PbSi₃ (C2/m, no. 12) (at the lattice parameters of GeSi₃) was studied in DFT-PBEsol, where its density of states within about 0.2 eV of the Fermi energy equals 0.191 states/eV per atom. Within optB86b-vdW, YGe3 (Cmcm) (+1% uniaxial strain along [010]) is found to have a density of states within about 0.2 eV of the Fermi energy of 0.308 states/eV per atom. Within AM05, HfMo₂O (Cmmm, no. 65) is found to have a density of states within about 0.2 eV of the Fermi energy of 0.656 states/eV per atom and an average v_F of 4.109 10⁵ m/s. Within DFT (LDA), CaCu₂GeSi (I4mm, no. 107) is found to have a density of states within about 0.2 eV of the Fermi energy of 0.294 states/eV per atom. La3GaO (Pm-3m) was studied in r2SCAN+SOC, where its density of states within about 0.2 eV of the Fermi energy equals 0.599 states/eV per atom. Within DFT (r2SCAN), VW (Cmme, no. 67) (at the lattice parameters of TaW) is found to have a density of states within about 0.2 eV of the Fermi energy of 1.075 states/eV per atom and an average v_F of 3.645 10⁵ m/s. BaFe₂Si₂N (I4/mmm, no. 139) was studied in DFT-PBEsol, where its density of states within about 0.2 eV of the Fermi energy equals 0.599 states/eV per atom, its spin polarisation in the vicinity of the Fermi level equals -26.91 %, its Hill shear modulus equals 37.86 GPa, its E_Hill equals 103.2 GPa, its C11 equals 177.0 GPa and its C12 equals 122.5 GPa. IrAl₃ (P2/c, no. 13) (at the lattice parameters of AgAl₃) was studied in HISS (remark: doubtful: differences from other cells or methods may come from unequal k-meshes, smearings or other settings), where its density of states within about 0.2 eV of the Fermi energy equals 0.307 states/eV per atom. MnP-type PdSi (Pnma, no. 62) was studied in r2SCAN+SOC, where its density of states within about 0.2 eV of the Fermi energy equals 0.265 states/eV per atom. Nb₄Cr (R-3m, no. 166) was studied in r2SCAN+rVV10, where its density of states within about 0.2 eV of the Fermi energy equals 1.062 states/eV per atom. Within DFT (LDA), LaAuSn (P6₃mc, no. 186) (+2% (0001) biaxial strain) (remark: doubtful: the average over energy may be far from the value at the Fermi level itself, and can even change the other way) is found to have a density of states within about 0.2 eV of the Fermi energy of 0.235 states/eV per atom. Within SCAN, MoPt₂Au₂ (P-3m1, no. 164) (under uniaxial strain of +1% in the [1-100] direction) is found to have a density of states within about 0.2 eV of the Fermi energy of 0.800 states/eV per atom. Mo3W2Ru (P4/mmm) was studied in DFT-PBEsol, where its density of states within about 0.2 eV of the Fermi energy equals 0.958 states/eV per atom, its Hill shear modulus equals 115.9 GPa, its E_Hill equals 307.6 GPa, its C11 equals 447.3 GPa, its C12 equals 225.4 GPa and its C13 equals 224.2 GPa. Within hybrid DFT (HSE06), SrPt₅ (P6/mmm, no. 191) (-2.4% (10-10) biaxial strain) is found to have a density of states within about 0.2 eV of the Fermi energy of 0.466 states/eV per atom, a strain energy per atom of 22.28 meV/atom and a half-trace of the in-plane stress tensor (compression negative) of -8.129 GPa. Within MN12-L, Bi₂O₂Te (I4/mmm, no. 139) (-0.8% (110) biaxial strain) is found to have a density of states within about 0.2 eV of the Fermi energy of 0.035 states/eV per atom. Within hybrid DFT (HSE06), Sc₂AgGa (Fm-3m, no. 225) (remark: doubtful: the average over energy may be far from the value at the Fermi level itself, and can even change the other way) is found to have a density of states within about 0.2 eV of the Fermi energy of 0.433 states/eV per atom. Within DFT (r2SCAN), SrPt₂In₂ (I4/mmm, no. 139) is found to have a density of states within about 0.2 eV of the Fermi energy of 0.481 states/eV per atom, an isotropically averaged Drude plasma energy of 5.888 eV, an ω_p (basal plane) of 6.072 eV, an intraband plasma frequency ω_p (E ∥ c) of 5.503 eV, an orientationally averaged ρλ figure of merit of 11.76 10⁻¹⁶ Ω m² and a resistivity–mean free path product in the basal plane of 10.60 10⁻¹⁶ Ω m². MgZr₃ (I4/mmm, no. 139) was studied in HISS, where its density of states within about 0.2 eV of the Fermi energy equals 0.637 states/eV per atom and its average v_F equals 2.935 10⁵ m/s. WAg5 (R32) was studied in TASK (remark: doubtful: the cells may be in different spin or electronic states, so their differences needn't come from the stated change), where its density of states within about 0.2 eV of the Fermi energy equals 0.830 states/eV per atom. Within DFT (LDA), TiTaN₂ (Pmmn, no. 59) is found to have a density of states within about 0.2 eV of the Fermi energy of 0.393 states/eV per atom. Within DFT (LDA), MgAuZn2 (P4/mmm) is found to have a density of states within about 0.2 eV of the Fermi energy of 0.299 states/eV per atom and an average v_F of 11.65 10⁵ m/s. Within DFT-PBEsol, La3Ni2Au (P4/mmm) is found to have a density of states within about 0.2 eV of the Fermi energy of 0.990 states/eV per atom, a Hill shear modulus of 12.91 GPa, an E_Hill of 36.53 GPa, a C11 of 97.70 GPa, a C12 of 53.80 GPa and a C13 of 59.25 GPa. Ta₃Ga (Pm-3n, no. 223) was studied in AM05, where its density of states within about 0.2 eV of the Fermi energy equals 1.401 states/eV per atom. PdCoSi₂ (P2₁, no. 4) was studied in DFT-PBEsol, where its density of states within about 0.2 eV of the Fermi energy equals 0.427 states/eV per atom, its Hill shear modulus equals 66.18 GPa, its E_Hill equals 179.6 GPa, its polycrystalline Poisson's ratio ν (Hill average) equals 0.357, its aggregate compressional wave velocity V_P equals 6.272 km s⁻¹ and its polycrystalline transverse sound velocity equals 2.960 km s⁻¹. Within DFT-PBEsol, Ta₆O (C2/m, no. 12) (at p = 15 GPa) is found to have a density of states within about 0.2 eV of the Fermi energy of 0.498 states/eV per atom. Within DFT-PBEsol, DyTi₂Co₂ (I4/mmm, no. 139) (under uniaxial strain of +0.75% in the [100] direction) is found to have a density of states within about 0.2 eV of the Fermi energy of 2.404 states/eV per atom, a spin polarisation in the vicinity of the Fermi level of -63.51 %, a maximum local spin moment of 4.781 Bohr magnetons, a strain energy per atom of 0.393 meV/atom and a uniaxial stress (tension positive) of 1.028 GPa. Within DFT (LDA), Cd4Cu (I4/mmm) (on the lattice of Au4Cu) is found to have a density of states within about 0.2 eV of the Fermi energy of 0.319 states/eV per atom. SrCaPt₂Ga (Imm2, no. 44) (-1.5% (010) biaxial strain) was studied in DFT (LDA), where its density of states within about 0.2 eV of the Fermi energy equals 0.395 states/eV per atom. TaIr (Cmcm, no. 63) was studied in DFT-PBEsol, where its density of states within about 0.2 eV of the Fermi energy equals 0.598 states/eV per atom, its average v_F equals 4.151 10⁵ m/s, its Hill shear modulus equals 95.50 GPa, its E_Hill equals 257.4 GPa, its isotropically averaged Drude plasma energy equals 4.583 eV and its orientationally averaged ρλ figure of merit equals 11.96 10⁻¹⁶ Ω m². LaZnSi (I4₁md, no. 109) was studied in DFT (r2SCAN), where its density of states within about 0.2 eV of the Fermi energy equals 0.659 states/eV per atom, its isotropically averaged Drude plasma energy equals 3.105 eV, its ω_p (basal plane) equals 3.193 eV, its intraband plasma frequency ω_p (E ∥ c) equals 2.921 eV, its orientationally averaged ρλ figure of merit equals 18.74 10⁻¹⁶ Ω m² and its resistivity–mean free path product in the basal plane equals 17.58 10⁻¹⁶ Ω m². TiSi (P4/mmm, no. 123) (at the lattice parameters of TiAl) was studied in MS2, where its density of states within about 0.2 eV of the Fermi energy equals 0.543 states/eV per atom. Within hybrid DFT (HSE06), CuYGe (P6₃mc, no. 186) is found to have a density of states within about 0.2 eV of the Fermi energy of 0.126 states/eV per atom, a Hill shear modulus of 56.34 GPa, an E_Hill of 138.7 GPa, a C11 of 198.8 GPa, a C12 of 56.50 GPa and a C13 of 63.51 GPa.